Calculated properties

formula	symmetry	theory	result
tetragonal C3H9In	P4_2/n	r2SCAN+D3(BJ)	minimum optical phonon frequency ω_min at the Γ point (imaginary modes negative) -96.12 1/cm
orthorhombic Li2SrPH	Cmcm	r2SCAN	enthalpy of formation -0.88 eV per atom